Simulation summary

According to r²SCAN+rVV10, the reaction SiH3CH3(g) → SiH2CH3* + H* (dissociative adsorption) at the two atoms of one dimer (bare Si and bare Si) on clean Si(001)-2×1, strained by +1.5% in its plane (2.44 nm² cell) has a length of the new Si-Si bond in the product of 2.34 Å and a length of the new H-Si bond in the product of 1.49 Å.